DFT results

Crystal; Space group; Case; Functional; Result
tetragonal Li₃Cl₂Br; No. 139; -; r²SCAN+D3(BJ); "elastic tensor component C44 25.32 GPa; Poisson's ratio (Voigt–Reuss–Hill average) 0.217; polycrystalline P-wave velocity 5.000 km s⁻¹; polycrystalline shear wave velocity 3.007 km s⁻¹; θD from elastic constants 380.5 K"
double perovskite CaSr₂TeO₆; -; substitutional nitrogen impurity at the oxygen site (N_O) (site 3 of 3), 8.33% N-doped; DFT-PBEsol; "lattice parameter a 5.804 angstrom; b-axis length 5.885 angstrom; unit cell dimension c 10.08 angstrom; d_avg (doped site to nearest atom) 1.985 angstrom; atomic volume change ΔΩ/Ω0 1.172 %"